An N atom (in C6H18HfN3; bonded to 2 C and Hf; one of 3 alike) of the adsorbed product of the step O-H* + Hf(NMe2)4 → O-Hf(NMe2)3* + HNMe2 on hydroxylated ZnO(101̄0) surface of wurtzite with 3.0 terminal OH, 3.0 bridging OH and 3.0 H₂O molecules per nm² (surface concentration Γ = 0.75 nm⁻²) was studied in r2SCAN on r2SCAN+rVV10 geometries (remark: the product may have lower forms), where its Bader atomic charge q(N) in the electronic ground state equals -1.28 e, its QTAIM charge of N in the presence of the core hole, including the hole's charge equals -1.19 e, its adsorbate Bader electron gain in the core-hole state (overstates charge transfer) equals 0.12 and its max–min spread in initial-state N 1s chemical shifts among like atoms equals 0.12 eV. An N atom (in a molecule with no bond to the surface; bonded to 2 C) of intact adsorbed 1,2,4-triazole on dimerized Si(100) (2×1) fully covered by OH/H pairs, one per dimer, with the OH groups in line along one side of the row (surface concentration Γ = 0.85 nm⁻²) was studied in r2SCAN on r2SCAN+rVV10 geometries (remark: the surface is metastable, as it has a lower form), where its Bader atomic charge q(N) in the electronic ground state equals -1.25 e, its QTAIM charge of N in the presence of the core hole, including the hole's charge equals -1.10 e and its adsorbate Bader electron gain in the core-hole state (overstates charge transfer) equals 0.09. Si_B–V_B in hexagonal boron nitride (at the experimental lattice parameters, charge state -2) was studied in r²SCAN, where its QTAIM charge of a single N atom 2.7 Å away from the defect centre equals -2.27 e, its QTAIM charge of a single B atom 2.7 Å away from the defect centre equals 2.20 e, its mean Bader charge on 2 N atoms at 2.8 Å from the defect centre equals -2.22 e, its QTAIM charge of a single N atom 3.0 Å away from the defect centre equals -2.17 e, its QTAIM charge of a single B atom 3.1 Å away from the defect centre equals 2.22 e and its QTAIM charge of a single N atom 3.3 Å away from the defect centre equals -2.22 e. Within r2SCAN on r2SCAN+rVV10 geometries, a surface N atom (bonded to 3 Ti, and to Al of the adsorbate; level with the adsorbate-free surface's top heavy atom) beside intact adsorbed AlMe2Cl on TiN(111) with a complete NH monolayer at the would-be N positions (surface concentration Γ = 1.08 nm⁻²) (remark: an idealized termination; a bond of the surface opens) is found to have a Bader atomic charge q(N) in the electronic ground state of -1.72 e and a QTAIM charge of N in the presence of the core hole, including the hole's charge of -1.46 e. A surface N atom (bonded to 2 H and Hf, and to Sn of the adsorbate; 0.5 Å above the adsorbate-free surface's top heavy atom) beside reacted Sn(NMe2)4 (turned into C8H25N4Sn (with H from the slab, on Hf and N)) on amine-functionalized monoclinic HfO₂(001) bearing 3.8 bridging NH₂ and 3.8 bridging OH groups per square nanometer (surface concentration Γ = 0.95 nm⁻²) was studied in r2SCAN on r2SCAN+rVV10 geometries (remark: the surface is metastable, as it has a lower form; other products may be lower), where its Bader atomic charge q(N) in the electronic ground state equals -1.38 e and its QTAIM charge of N in the presence of the core hole, including the hole's charge equals -1.30 e. Within r²SCAN, Al_Ga–Cd_Ga in wurtzite gallium mononitride (net charge -1 e) is found to have a QTAIM charge of a single N atom 3.6 Å away from the defect centre of -1.59 e, a mean Bader charge on 4 Ga atoms at 4.2 Å from the defect centre of 1.61 e, a QTAIM charge of a single Ga atom 4.3 Å away from the defect centre of 1.61 e and a QTAIM charge of a single Ga atom 4.8 Å away from the defect centre of 1.61 e. An N atom (bonded to 2 C and Si, and to Cu of the surface) of intact adsorbed SiH3(NEt2) on bare Cu(111) (coverage 1.14 per nm²) was studied in r2SCAN on r2SCAN+rVV10 geometries, where its Bader atomic charge q(N) in the electronic ground state equals -1.46 e, its QTAIM charge of N in the presence of the core hole, including the hole's charge equals -1.30 e and its adsorbate Bader electron gain in the core-hole state (overstates charge transfer) equals 0.61. Within r2SCAN on r2SCAN+rVV10 geometries, an N atom (in C4H12HfN2; bonded to 2 C and Hf) of the adsorbed product of the step O-H* + O-Hf(NMe2)3* → (O)2Hf(NMe2)2* + HNMe2 (earlier: Hf(NMe2)4 binds at O-H and loses NMe2 as HNMe2) on am-InGaZnO₄ with a surface OH concentration of 6.9 per nm² (surface concentration Γ = 0.86 nm⁻²) (remark: one small patch, and a learned potential made the glass; the surface is metastable, as it has a lower form; the product may have lower forms) is found to have a Bader atomic charge q(N) in the electronic ground state of -1.31 e, a QTAIM charge of N in the presence of the core hole, including the hole's charge of -1.20 e and an adsorbate Bader electron gain in the core-hole state (overstates charge transfer) of 0.24.